DFT results

compound & system & method & remark & result \\
\hline
bare Ge(100), with buckled dimers (p(2×2)) & Sn atom (bonded to 4 N) of intact adsorbed Sn(NMe2)4, coverage 0.78 per nm² & r²SCAN+rVV10 & at best metastable, as a reacted form is lower & minimum bond distance r_min(Sn–N) 2.03 Å; maximum bond distance r_max(Sn–N) 2.23 Å; z coordinate relative to the highest non-hydrogen atom of the slab without adsorbate 2.0 Å \\
hydroxyl-covered wurtzite-type ZnO(0001) bearing 5.6 bridge-bonded OH groups per square nanometer & Sn atom (in C5H15N2Sn; bonded to 2 N and C, and to 2 O of the surface) of the adsorbed product of the step O-H* + SnMe(NMe2)3 → O-SnMe(NMe2)2* + HNMe2, θ = 0.92 nm⁻² & r²SCAN+rVV10 & the slab has an unscreened polarization field; the product may have lower forms & minimum bond distance r_min(Sn–N) 2.10 Å; maximum bond distance r_max(Sn–N) 2.22 Å; bond length d(Sn-C) 2.18 Å; minimum Sn–O bond distance to the substrate 2.00 Å; d_max(Sn–O) to the surface 2.14 Å; z coordinate relative to the highest non-hydrogen atom of the slab without adsorbate 1.5 Å \\